First-principles data

With r2SCAN+rVV10, we obtain for C8HKN4O2 (P2_1/c) an energy separation between the two highest valence bands of 0.00 eV.
With r2SCAN+rVV10, we obtain for CoPd2Te6 (C2/m) a number of 5p electrons per tellurium atom in filled states of 4.1 and an occupied Te 5p band center relative to the Fermi level of -3.45 eV.
With DFT-r2SCAN, we obtain for Co4Ni (Immm) a ρλ product along the least favorable axis of 7.35 ×10⁻¹⁶ Ω m² and a transport spin polarization of 55 %.
With DFT-r2SCAN, we obtain for PdCu3Zn4 (I4/mmm) a Fermi-level DOS projected onto Pd 4d orbitals (per eV per Pd atom) of 0.16, a Fermi-level DOS projected onto Cu 3d orbitals (per eV per Cu atom) of 0.073 and a Fermi-level DOS projected onto Zn 3d orbitals (per eV per Zn atom) of 0.006.
Calculations on Ca2Ag2BiSb (Pm) with DFT-HSE06 yield a calculated Eg of 0.2 eV.
With r2SCAN+rVV10, we obtain for La6As5Te (C2/m) a Fermi-level DOS projected onto La 5d orbitals (per eV per La atom) of 0.32, a Fermi-level DOS projected onto La 4f orbitals (per eV per La atom) of 0.039, a Fermi-level DOS projected onto As 4s orbitals (per eV per As atom) of 0.001, a Fermi-level DOS projected onto As 4p orbitals (per eV per As atom) of 0.052, a Fermi-level DOS projected onto Te 5s orbitals (per eV per Te atom) of 0.001 and a Fermi-level DOS projected onto Te 5p orbitals (per eV per Te atom) of 0.039.
Calculations on C4H7N3O (P21/c) with r2SCAN with spin–orbit coupling yield a r2SCAN band gap with spin-orbit coupling of 5.16 eV.
With r2SCAN+rVV10, we obtain for Na3Tl3PuBr8 (R-3m) an E_form of -1.4 eV per atom.